First-principles data

We ran r2SCAN+rVV10 on the reaction Sc(OiPr)2* + F* + iPrOH(g) → Sc(OiPr)3* + HF(g) at a top Sc atom (originally bonded to 5 F) on ScF3(100) at its fivefold site (1.62 nm² cell) (remark: not checked against measurements; a state may be metastable; includes a rearrangement of the surface) and found that its ΔE_rxn for the ligand-uptake step is 0.74 eV. We ran ωB97M-V//r2SCAN+rVV10 on the reaction Sn(acnac)2* + F* + Hacnac(g) → Sn(acnac)3* + HF(g) (acnac = 4-iminopent-2-en-2-olate) at a top Sn atom (originally bonded to 6 F) on SnF4(001) (1.65 nm² cell) (remark: not checked against measurements; a state may be metastable) and found that its ΔE_rxn for the ligand-uptake step is -0.04 eV.